Computed values

DFT-r2SCAN gives an O atom (bonded to 1 In, 1 Ga and 1 Zn; 3.09 Å from the defect) at interstitial H (charge -1; as H on metal; nearest metals Ga at 1.6 Å, In at 2.6 Å, Zn at 2.7 Å, In at 3.4 Å and Ga at 3.6 Å) in low-density amorphous InGaZnO4 (4.75 g/cm³) (remark: such values missed their lab check; a learned potential made the glass; usually not the lowest form at this charge; the sign means little, as η is near 1) a C_Q(¹⁷O) of 5.57 MHz and an electric-field-gradient (EFG) asymmetry η of 0.94.